First-principles data

tantalum platinum silicide (TaPtSi) (space group F-43m)
functional: PBEsol
density of states within about 0.2 eV of the Fermi level: 1.163 states/eV per atom
mean Fermi velocity: 2.674 10⁵ m/s

intermetallic Ni₂In₃ (space group P-3m1)
functional: PBE
density of states within about 0.2 eV of the Fermi level: 0.351 states/eV per atom
Drude plasma energy (mean over directions): 5.002 eV
Drude plasma energy (in the basal plane): 5.352 eV
Drude plasma energy (along c): 4.215 eV
resistivity times mean free path, ρλ (mean over directions): 14.61 10⁻¹⁶ Ω m²
resistivity times mean free path, ρλ (in the basal plane): 13.00 10⁻¹⁶ Ω m²

intermetallic WMo₂ (space group P-3m1), +1.5% axial strain in the [0001] direction
functional: PBEsol
density of states within about 0.2 eV of the Fermi level: 0.561 states/eV per atom
mean Fermi velocity: 7.526 10⁵ m/s
energy relative to the unstrained cell: 3.524 meV/atom
uniaxial stress, positive in tension: 4.614 GPa

intermetallic LaPt (space group Cmcm), using the LaAu cell parameters
functional: PBEsol
density of states within about 0.2 eV of the Fermi level: 0.752 states/eV per atom
mean Fermi velocity: 5.319 10⁵ m/s
Drude plasma energy (mean over directions): 5.005 eV
resistivity times mean free path, ρλ (mean over directions): 12.04 10⁻¹⁶ Ω m²

cadmium mercury sulfide (CdHgS₂) (space group R-3m)
functional: PBEsol
density of states within about 0.2 eV of the Fermi level: 0.295 states/eV per atom
mean Fermi velocity: 4.351 10⁵ m/s

intermetallic NbMoNi₄Al₂ (space group P4/mmm), +1.5% shear, axes [001] and [100]
functional: PBE
density of states within about 0.2 eV of the Fermi level: 0.601 states/eV per atom

hafnium tantalum carbide (HfTa₂C₃) (space group I4/mmm), +1.6% axial strain in the [100] direction
functional: WC
density of states within about 0.2 eV of the Fermi level: 0.286 states/eV per atom

platinum nickel phosphide (Pt₃Ni₃P₂) (space group P-4m2)
functional: LDA
density of states within about 0.2 eV of the Fermi level: 0.858 states/eV per atom